## amorphous InGaZnO4, 20 non-hydroxyl O atoms (those within 4 Å of the defect) at an O vacancy holding two H (charge +2; as one H on metal and a hydroxyl; the missing O was bonded to 1 In, 1 Ga and 1 Zn; nearest metals Zn at 1.9 Å, Ga at 2.0 Å, In at 2.5 Å, Ga at 2.7 Å and Ga at 3.1 Å)
r²SCAN results
remark: not checked against measurements; a learned potential made the glass; without the cell's charged background, about 0.2 eV higher per unit of positive charge
mean initial-state O 1s core-level shift (CLS) in binding energy vs. the same atoms without the defect: 0.16 eV